At the r2SCAN on r2SCAN+rVV10 geometries level, a Si atom (bonded to 3 C and Cl) of intact adsorbed SiMe3Cl on pristine TiN (100) facet (θ = 0.86 nm⁻²) (remark: at best metastable, as a reacted form is lower) shows a net Bader charge of the silicon atom in the ground state of 2.80 e.
At the r2SCAN on r2SCAN+rVV10 geometries level, a surface Si atom (bonded to O and 3 C; 1.4 Å below the surface's top heavy atom; one of 4 alike) of (101) surface of α-cristobalite SiO₂ bearing 2.4 trimethylsiloxy and 2.4 OH groups per square nanometer (remark: one of several forms of this termination) shows a net Bader charge of the silicon atom in the ground state of 2.90 e, a Bader atomic charge q(Si) in the core-hole final state, hole charge counted of 2.16 e and a range of initial-state Si 2p3/2 core-level shifts among like atoms (max − min) of 0.16 eV.
At the r2SCAN on r2SCAN+rVV10 geometries level, a surface Si atom (bonded to 3 Si, and to C of the adsorbate; 0.4 Å below the adsorbate-free surface's top heavy atom) beside intact adsorbed HCHO on p(2×2) asymmetric-dimer reconstruction of clean Si(100) (θ = 0.85 nm⁻²) shows a net Bader charge of the silicon atom in the ground state of 0.56 e and a Bader atomic charge q(Si) in the core-hole final state, hole charge counted of -0.84 e.
According to r2SCAN on r2SCAN+rVV10 geometries, a surface Si atom (bonded to 3 C; 0.3 Å below the surface's top heavy atom; one of 8 alike) of bare 4H-SiC(11-20) has a net Bader charge of the silicon atom in the ground state of 2.59 e, a Bader atomic charge q(Si) in the core-hole final state, hole charge counted of 1.79 e and a range of initial-state Si 2p3/2 core-level shifts among like atoms (max − min) of 0.28 eV.
According to r²SCAN, the V_Si defect in beta-trisilicon tetranitride (charge state -4) has a Bader charge of one Si atom 0.5 Å from the defect center of 3.07 e, a Bader charge of one N atom 1.1 Å from the defect center of -2.22 e, a Bader charge of one N atom 1.8 Å from the defect center of -2.30 e, an average net Bader charge of 2 nitrogen atoms at a distance of 2.1 Å from the defect centre of -2.31 e, a Bader charge of one Si atom 2.7 Å from the defect center of 3.08 e and a Bader charge of one N atom 3.0 Å from the defect center of -2.23 e.
According to r²SCAN, the Si_Ga–Al_Ga pair in beta-gallia (charge +1, on the Ga site with 6 O at 1.94 to 2.07 Å and the Ga site with 4 O at 1.84 to 1.87 Å, atom: Si with 4 O at 1.65 to 1.66 Å, part of the defect) has a net Bader charge on Si in the ground state of 3.20 e.
At the r2SCAN on r2SCAN+rVV10 geometries level, a surface Si atom (bonded to 3 Co and 2 Si, and to N of the adsorbate; level with the adsorbate-free surface's top heavy atom; one of 2 alike) beside intact adsorbed SiH(NMe2)3 on bare CoSi2(111), ending in a Si-Co-Si trilayer (coverage 0.91 per nm²) (remark: at best metastable, as a reacted form is lower) shows a net Bader charge of the silicon atom in the ground state of 0.76 e and a Bader atomic charge q(Si) in the core-hole final state, hole charge counted of -0.10 e.
According to r2SCAN on r2SCAN+rVV10 geometries, a surface Si atom (bonded to 3 Ni, and to O and Ru of the adsorbate; 0.2 Å above the adsorbate-free surface's top heavy atom) beside reacted RuO4 (split into O3Ru (on Ni and Si) and O (on Si)) on pristine (010) facet of Pnma NiSi (smallest lattice constant b) (θ = 0.89 nm⁻²) (remark: the thin slab distorts; the surface is metastable, as it has a lower form; other products may be lower) has a net Bader charge of the silicon atom in the ground state of 1.11 e and a Bader atomic charge q(Si) in the core-hole final state, hole charge counted of 0.46 e.
At the r2SCAN on r2SCAN+rVV10 geometries level, a Si atom (in Br3Si; bonded to 3 Br, and to Ni of the surface) of reacted SiBr4 (split into Br3Si (on Al and Ni) and Br (on Al and Ni)) on pristine NiAl (110) facet (θ = 1.08 nm⁻²) (remark: other products may be lower) shows a net Bader charge of the silicon atom in the ground state of 1.71 e, a Bader atomic charge q(Si) in the core-hole final state, hole charge counted of 0.70 e and an increase in the adsorbate's Bader electron population with the core hole (an overestimate of the charge transfer) of 1.10.
At the r2SCAN on r2SCAN+rVV10 geometries level, a Si atom (bonded to 4 Cl, and to O of the surface) of intact adsorbed SiCl4 on pristine MgO (100) facet (θ = 0.71 nm⁻²) (remark: a bond of the surface opens) shows a net Bader charge of the silicon atom in the ground state of 2.91 e, a Bader atomic charge q(Si) in the core-hole final state, hole charge counted of 2.27 e and an increase in the adsorbate's Bader electron population with the core hole (an overestimate of the charge transfer) of 0.33.
According to r2SCAN on r2SCAN+rVV10 geometries, a Si atom (bonded to N and 3 C) of intact adsorbed SiMe3(NEt2) on uncovered (0001) face of ruthenium (θ = 0.99 nm⁻²) has a net Bader charge of the silicon atom in the ground state of 2.83 e.
According to r2SCAN on r2SCAN+rVV10 geometries, a Si atom (bonded to 2 F, and to O of the surface) of intact adsorbed SiF2 on a-Al₂O₃ (7.2 OH/nm²) (θ = 0.90 nm⁻²) (remark: one small patch, and a learned potential made the glass; the surface is metastable, as it has a lower form; a bond of the surface opens) has a net Bader charge of the silicon atom in the ground state of 1.74 e, a Bader atomic charge q(Si) in the core-hole final state, hole charge counted of 2.18 e and an increase in the adsorbate's Bader electron population with the core hole (an overestimate of the charge transfer) of 0.28.